DFT results

Sc2TaMn2 in Cmmm | PBEsol | lowest Γ-point phonon frequency excluding acoustic modes (imaginary reported as negative): 31.67 1/cm
Cu2Ga4S6IBr in P1 | HSE06 | atomic volume: 22.4 Å³/atom
rock-salt InP in Fm-3m, at 1 GPa | vdW-DF-C09 | C$_{44}$: 26.22 GPa | Poisson's ratio ν$_{H}$ in the Hill approximation: 0.296 | longitudinal wave velocity of the polycrystalline aggregate: 4.787 km/s | transverse acoustic velocity v$_{T}$ in polycrystalline form: 2.575 km/s | Θ$_{D}$ (elastic): 311.1 K [measured: InP (F-43m) at ambient pressure: Poisson's ratio = 0.36, transverse speed of sound = 3.08 km/s; InP (zincblende, F-43m) at ambient pressure: longitudinal speed of sound = 5.13 km/s (300 K), Debye temperature = 321 K (300 K)]
PuF$_{3}$ in P6$_{3}$/mmc, No. 194, ε = +2.4% along [11$\bar{2}$0], all other strain components zero | PET-OMat-S (machine-learned potential) | E$_{strain}$: 3.200 meV atom⁻¹ | uniaxial tensile stress (negative in compression): 3.076 GPa
CoPtCu$_{5}$ in Cm, No. 8, under biaxial strain of +2% in the (001) plane, other dimensions fixed | PBEsol | average nearest-neighbor distance: 2.511 Å | min. Pt–1NN distance: 2.551 Å | longest Pt bond length in the first coordination shell: 2.663 Å
SrScAgTe$_{3}$ in P2$_{1}$/m, No. 11 | optPBE-vdW | formation energy per atom: -1.16 eV/atom
Au$_{2}$CuGe$_{4}$ in R$\bar{3}$m, No. 166 | BEEF-vdW | D(E) averaged from about 0.2 eV below to about 0.2 eV above E$_{F}$: 0.439 states/eV per atom
YPdSb$_{2}$ in P4/nmm, No. 129 | PBEsol | mass per unit volume: 8.060 g/cc | average nearest-neighbor distance: 2.915 Å | unit cell dimension a: 4.382 Å | c: 9.417 Å | mean distance d$_{avg}$ of the 12 nearest atoms from the Y site: 3.207 Å
BI3 in P63/m, at 8 GPa | N12-SX | theoretical E$_{g}$: 2.53 eV
V$_{2}$PdAu in P4/mmm, No. 123 | HSEsol | theoretical E$_{g}$: 0.00 eV
HfSnSe$_{4}$ in C2/m, No. 12 | rev-vdW-DF2 | formation energy per atom: -0.79 eV/atom
K2ZnSnSe4 in I-42m, on the lattice of Tl2ZnSnSe4 | HSE06 | theoretical smallest direct gap: 2.904 eV
PbZnS$_{2}$ in R$\bar{3}$m, No. 166, at 1.5 GPa | r2SCAN | theoretical smallest direct gap: 1.393 eV
Ga$_{2}$AlN$_{2}$P in Imm2, No. 44, +1% (010) biaxial strain | PBEsol | absorption edge at α = 10 μm⁻¹: 2.860 eV | reflectance R at λ = 589 nm: 26.15 % | n at 589 nm: 3.081 | extinction coefficient at 589 nm: 0.186 | n at 193 nm: 2.427 | extinction coefficient at 193 nm: 2.252
C$_{6}$H$_{6}$Cl$_{6}$FeO$_{9}$Ru$_{2}$ in P$\bar{1}$, No. 2, at 1 GPa | r2SCAN | total magnetic moment per atom: 0.13 μB/atom
CsNaTlBi in R3m, No. 160 | r2SCAN | formation energy per atom: -0.39 eV/atom